Simulation summary

We ran r2SCAN on Y₂NiRu [Amm2] and found that its electrons per atom (filled shells, Y 4d) is 2.0, its band centre from the Fermi level (filled shells, Y 4d) is -1.91 eV, its electrons per atom (filled shells, Ni 3d) is 8.8, its band centre from the Fermi level (filled shells, Ni 3d) is -1.92 eV, its electrons per atom (filled shells, Ru 4d) is 7.6 and its band centre from the Fermi level (filled shells, Ru 4d) is -1.96 eV.
We ran r2SCAN+rVV10 on C₇H₆N₂S [P2₁/m] and found that its electrons per atom (filled shells, C 2p) is 2.7, its band centre from the valence band top (filled shells, C 2p) is -5.17 eV, its electrons per atom (filled shells, H 1s) is 0.6, its band centre from the valence band top (filled shells, H 1s) is -6.52 eV, its electrons per atom (filled shells, N 2p) is 3.5 and its band centre from the valence band top (filled shells, N 2p) is -6.53 eV.
When Sr₂Rh₄GaGe₃ [P-4m2] is calculated with r2SCAN, the electrons per atom (filled shells, Ge 4s) is 1.5, the band centre from the Fermi level (filled shells, Ge 4s) is -9.19 eV, the electrons per atom (filled shells, Ge 4p) is 2.9 and the band centre from the Fermi level (filled shells, Ge 4p) is -3.46 eV.
We ran r2SCAN+rVV10 on C₄H₁₆Cl₄CuN₂O₂ [C2/c] and found that its electrons per atom (filled shells, C 2p) is 2.9, its band centre from the valence band top (filled shells, C 2p) is -5.37 eV, its electrons per atom (filled shells, O 2p) is 5.0, its band centre from the valence band top (filled shells, O 2p) is -4.06 eV, its electrons per atom (filled shells, Cl 3p) is 5.6 and its band centre from the valence band top (filled shells, Cl 3p) is -1.64 eV.
We ran r2SCAN+rVV10 on C₈H₂₄Cl₆N₂Re [Fm-3m] and found that its electrons per atom (filled shells, N 2p) is 2.3, its band centre from the valence band top (filled shells, N 2p) is -6.65 eV, its electrons per atom (filled shells, H 1s) is 0.6, its band centre from the valence band top (filled shells, H 1s) is -5.71 eV, its electrons per atom (filled shells, Re 5d) is 4.9 and its band centre from the valence band top (filled shells, Re 5d) is -2.82 eV.
We ran r2SCAN on Mg₂CuAu₅ [Pbam] and found that its electrons per atom (filled shells, Cu 3d) is 9.8, its band centre from the Fermi level (filled shells, Cu 3d) is -2.64 eV, its electrons per atom (filled shells, Au 5d) is 9.8 and its band centre from the Fermi level (filled shells, Au 5d) is -4.94 eV.
When Y4AlN3 [P63/mmc] is calculated with r2SCAN, the electrons per atom (filled shells, Y 4d) is 1.6, the band centre from the Fermi level (filled shells, Y 4d) is -2.89 eV, the electrons per atom (filled shells, Al 3p) is 2.2, the band centre from the Fermi level (filled shells, Al 3p) is -1.44 eV, the electrons per atom (filled shells, N 2p) is 4.2 and the band centre from the Fermi level (filled shells, N 2p) is -3.34 eV.
We ran r2SCAN+rVV10 on C₄H₆AuClN₂ [P-1] and found that its electrons per atom (filled shells, Au 5d) is 9.5, its band centre from the valence band top (filled shells, Au 5d) is -2.48 eV, its electrons per atom (filled shells, C 2p) is 2.8, its band centre from the valence band top (filled shells, C 2p) is -5.97 eV, its electrons per atom (filled shells, N 2p) is 3.3 and its band centre from the valence band top (filled shells, N 2p) is -6.24 eV.